Computed values

crystal  functional  remark  thermochemical threshold energy at 0 K [eV]
reaction B(NH₂)(g) + e⁻ → B⁺(g) + NH₂⁻(g) + e⁻  CCSD(T)//ωB97X-D3(BJ)  not checked against measurements  13.01
the gas-phase dissociative ionization e⁻ + FeO(OH) → Fe(OH)⁺ + O + 2 e⁻  ωB97M-V//ωB97X-D3(BJ)  not checked against measurements; unsure, as CCSD(T) disagrees; a ground state's spin is unsure  11.79
gas-phase dissociative electron attachment e⁻ + Hf(MeCp)(NMe2)2 → Hf(NMe2)2 + MeCp⁻  B2GP-PLYP-D3(BJ)//ωB97X-D3(BJ)  not checked against measurements  2.62
the gas-phase dissociative electron attachment e⁻ + BCl(PH3) → B(PH3) + Cl⁻  PBE0-D3(BJ)//ωB97X-D3(BJ)  not checked against measurements; a ground state's spin is unsure; the neutral has a lower form  1.13